DFT results

According to PBEsol ΔSCF on r2SCAN+rVV10 geometries, an N atom (bonded to 2 C and Hf; one of 2 alike) of intact adsorbed HfCp(NMe2)3 on fluorinated monoclinic HfO2(-111), with 18.3 F per nm² (coverage 0.76 per nm²) (remark: its lab check passed, but had no case like this; the surface is metastable, as it has a lower form; a bond of the surface opens) has a N 1s binding energy (referenced to the vacuum level of the adsorbate-free surface, calibrated to one measured line) of 404.31 eV.
At the PBEsol ΔSCF on r2SCAN+rVV10 geometries level, an N atom (bonded to 2 C and Hf) of intact adsorbed Hf(NMe2)4 on AlN(0001) with 75% OH and 25% H2O on the top-layer Al sites (coverage 1.00 × 10¹⁴ cm⁻²) (remark: its lab check passed, but had no case like this; the slab has an unscreened polarization field; the surface is metastable, as it has a lower form; the slab's own field lowers the top's lines by roughly 0.55 eV against the substrate's; at best metastable, as a reacted form is lower) shows a N 1s binding energy (referenced to the vacuum level of the adsorbate-free surface, calibrated to one measured line) of 402.25 eV and a N 1s CLS relative to the substrate component of 0.35 eV.
According to r2SCAN ΔSCF on r2SCAN+rVV10 geometries, an N atom (in a molecule with no bond to the surface; bonded to 2 C and Mo; accepting an H bond from N; one of 2 alike) of intact adsorbed Mo(NtBu)2(NMe2)2 on β-Si3N4(0001) with 6.0 NH2 and 6.0 NH per nm² (coverage 0.67 per nm²) (remark: its lab check passed, but had no case like this) has a N 1s binding energy (referenced to the vacuum level of the adsorbate-free surface, calibrated to one measured line) of 402.51 eV, a N 1s CLS relative to the substrate component of 2.09 eV, a N 1s core-level shift excluding final-state screening, relative to the same line of the substrate of 2.08 eV and a final-state (screening) contribution to the N 1s binding energy shift from the substrate line of 0.01 eV.
At the PBEsol ΔSCF on r2SCAN+rVV10 geometries level, an N atom (in NH2; bonded to 2 H, and to C of the surface; accepting an H bond from O, donating an H bond to O) of reacted NH3 (split into CH5N (with CH3 from the slab, with no bond to the surface) and H (on O)) on α-cristobalite-type SiO2(101) with a surface OCH3 concentration of 4.9 × 10¹⁸ m⁻² (coverage 0.61 × 10¹⁴ cm⁻²) (remark: its lab check passed, but had no case like this; other products may be lower) shows a N 1s binding energy (referenced to the vacuum level of the adsorbate-free surface, calibrated to one measured line) of 404.44 eV.